Computed values

* CSe2 (P-3m1, trigonal): DFT-r2SCAN (remark: doubtful: it includes the strain energy of another functional's geometry) structural energy difference relative to the P42/mnm form 823.2 meV/atom